Calculated properties

[r2SCAN meta-GGA] C6 Cr2 Mn21 (No. 1): formation energy from the elements = 0.02 eV per atom
[r2SCAN meta-GGA] As2 Cr1 Zr1 (No. 164): formation energy from the elements = -0.85 eV per atom
[r2SCAN+U] Fe1 O5 Pu1 Sr1 (No. 15): formation energy from the elements = -2.75 eV per atom
[r2SCAN+rVV10] C11H12CoN2O4 (P-1): formation energy from the elements = -0.34 eV per atom
[r2SCAN meta-GGA] Ac1 Ce1 N4 Ta1 (No. 63): formation energy from the elements = -1.49 eV per atom
[r2SCAN meta-GGA] Cu1 Rb1 S4 (No. 19): formation energy from the elements = -0.52 eV per atom
[r2SCAN meta-GGA] Fe3 Hf2 Si4 (No. 64): formation energy from the elements = -0.53 eV per atom
[r2SCAN meta-GGA] TiNiSi-type YPdAl: formation energy from the elements = -0.92 eV per atom
[r2SCAN meta-GGA] La3Ag2In9 (Immm): formation energy from the elements = -0.50 eV per atom
[r2SCAN+rVV10] Ba3Te2S (P-3m1): formation energy from the elements = -2.20 eV per atom
[r2SCAN meta-GGA] La1 Ni2 Sc1 Si4 (No. 38): formation energy from the elements = -0.77 eV per atom
[r2SCAN meta-GGA] Mn2 Ta1 V1 (No. 51): formation energy from the elements = -0.09 eV per atom